{"compound": "B5P3As2", "space_group": "R3m", "method": "MACE-MPA-0 (machine-learned potential)", "shear modulus (Hill average) [GPa]": 93.27, "Young's modulus (Hill average) [GPa]": 236.2, "elastic constant C11 [GPa]": 309.4, "elastic constant C12 [GPa]": 106.4, "elastic constant C13 [GPa]": 85.19, "elastic constant C33 [GPa]": 344.2}
{"compound": "monoclinic Nb₃Ir₃SnGeSi₂", "space_group": "Pm, no. 6", "method": "PET-OMat-S (machine-learned potential)", "shear modulus (Hill average) [GPa]": 33.97, "Young's modulus (Hill average) [GPa]": 95.57, "Poisson's ratio (Hill average)": 0.407, "longitudinal speed of sound in a polycrystal [km/s]": 4.558, "transverse speed of sound in a polycrystal [km/s]": 1.807, "elastic Debye temperature [K]": 234.3}
{"compound": "orthorhombic Ti₂SiGe", "space_group": "Immm, no. 71", "method": "PET-OMAD-S (machine-learned potential)", "shear modulus (Hill average) [GPa]": 42.96, "Young's modulus (Hill average) [GPa]": 115.8, "Poisson's ratio (Hill average)": 0.348, "longitudinal speed of sound in a polycrystal [km/s]": 5.792, "transverse speed of sound in a polycrystal [km/s]": 2.793, "elastic Debye temperature [K]": 380.6}
{"compound": "Janus SnSSe", "space_group": "P3m1, no. 156", "method": "PBE+D3(BJ)", "shear modulus (Hill average) [GPa]": 21.26, "Young's modulus (Hill average) [GPa]": 53.08, "elastic constant C11 [GPa]": 113.1, "elastic constant C12 [GPa]": 30.81, "elastic constant C13 [GPa]": 15.51}
{"compound": "trigonal Se", "space_group": "P3₁21, no. 152", "method": "PBE+D3(BJ)", "shear modulus (Hill average) [GPa]": 20.18, "Young's modulus (Hill average) [GPa]": 49.28, "energy relative to the P3221 structure [meV/atom]": 0.01, "experiment": "shear modulus = 9 GPa, Young's modulus = 23.4 GPa (hexagonal, isotropic average from single-crystal elastic constants, ultrasonics)"}
{"compound": "Al3AsSb2", "space_group": "P3m1", "method": "PET-OMat-S (machine-learned potential)", "shear modulus (Hill average) [GPa]": 30.42, "Young's modulus (Hill average) [GPa]": 76.54, "elastic constant C11 [GPa]": 97.37, "elastic constant C12 [GPa]": 32.91, "elastic constant C13 [GPa]": 26.23, "elastic constant C33 [GPa]": 109.4}
{"compound": "cubic TiNi₃", "space_group": "Pm3̄m, no. 221", "system": "cell parameters taken from FeNi₃", "method": "SevenNet-0 (machine-learned potential)", "shear modulus (Hill average) [GPa]": 75.35, "Young's modulus (Hill average) [GPa]": 205.6, "elastic constant C11 [GPa]": 327.6, "elastic constant C12 [GPa]": 214.5, "elastic constant C44 [GPa]": 91.31, "Poisson's ratio (Hill average)": 0.364}
{"compound": "tetragonal In₂PSb", "space_group": "P4/mmm, no. 123", "method": "SevenNet-0 (machine-learned potential)", "shear modulus (Hill average) [GPa]": 26.25, "Young's modulus (Hill average) [GPa]": 68.95, "elastic constant C11 [GPa]": 95.73, "elastic constant C12 [GPa]": 55.76, "elastic constant C13 [GPa]": 33.63, "elastic constant C33 [GPa]": 116.7}